Calculated properties

Calculations on HgCd4S2TeSe2 in Cm with HSE06 hybrid DFT yield a computed band gap of 1.0 eV.

Calculations on Sr3CaSe4 in Pm-3m with GW (G₀W₀@PBE) yield a computed band gap of 3.4 eV.